formula & method & remark & log10 k$_{des}$ (s⁻¹) at 200 °C & log10 k$_{des}$ (s⁻¹) at 300 °C & log10 k$_{des}$ (s⁻¹) at 400 °C \\
\hline
ZnF2 adsorbed on W(110) & detailed balance with unit sticking on r2SCAN+rVV10//rev-vdW-DF2 & the same calculation in rev-vdW-DF2 missed its lab check on binding energies; an adsorbate has partly split; some starts fell apart, so it may be short-lived & -15.8 & -10.5 & -6.8 \\
SiH3CH2CHCH2 adsorbed on Ni/Si-terminated NiSi(111) & detailed balance with unit sticking on optB88-vdW//rev-vdW-DF2 & the same calculation in rev-vdW-DF2 missed its lab check on binding energies; some starts fell apart, so it may be short-lived & 0.5 & 3.6 & 5.7 \\
Si3H8 adsorbed on Si-terminated tetragonal WSi2(112) & detailed balance with unit sticking on r2SCAN+rVV10//rev-vdW-DF2 & the same calculation in rev-vdW-DF2 missed its lab check on binding energies & 11.4 & 12.2 & 12.7 \\
TiBr$_4$ on the Si-terminated C49-TiSi$_2$(021) surface (a < c < b) & detailed balance with unit sticking on optB88-vdW//rev-vdW-DF2 & the same calculation in rev-vdW-DF2 missed its lab check on binding energies; some starts fell apart, so it may be short-lived & 10.1 & 11.2 & 11.9 \\
HCHO on the Al-terminated (100) surface of RuAl & detailed balance with unit sticking on RPBE//rev-vdW-DF2 & the same calculation in rev-vdW-DF2 missed its lab check on binding energies & 2.4 & 4.9 & 6.6 \\
cyclo[CH2CH2CH2CH2CH2] adsorbed on N-terminated ε-TaN(10-11) & detailed balance with unit sticking on r2SCAN+rVV10//rev-vdW-DF2 & the same calculation in rev-vdW-DF2 missed its lab check on binding energies & 7.1 & 8.7 & 9.8 \\
MoF$_5$/Mo(111) adsorption system & detailed balance with unit sticking on optB88-vdW//rev-vdW-DF2 & the same calculation in rev-vdW-DF2 missed its lab check on binding energies; some starts fell apart, so it may be short-lived & -33.5 & -24.4 & -18.0 \\
SiBr$_2$I$_2$/MoSi$_2$(10-11) (hexagonal phase, Si termination) & detailed balance with unit sticking on optB88-vdW//rev-vdW-DF2 & the same calculation in rev-vdW-DF2 missed its lab check on binding energies & 9.7 & 11.0 & 11.9 \\